{"formula": "amorphous HfO2 on amorphous InGa3Zn2O8", "case": "In atom (bonded to 4 O at 2.02 to 2.10 Å; 3.0 Å from the defect's centre; 5.4 Å into the amorphous InGa3Zn2O8 from the interface) at an O vacancy with added 2 H (charge +2; 5.9 Å into the amorphous InGa3Zn2O8 from the interface) in a stack", "xc": "HSE06", "remark": "one small model of the interface; includes a wider rearrangement of the stack; atoms move off their sites; the passivant doesn't stay bonded at the defect", "ground-state intrinsic atomic orbital (IAO) charge on the indium atom [e]": 1.23}